DFT results

crystal, space group, theory, average volume per atom [Å³/atom]
Hf2Mo3Si4, P21/c, PET-OMat-S (machine-learned potential), 15.6